DFT results

BaAgAuSe2 [Cmme]; r²SCAN+SOC; E_f -1.0 eV/atom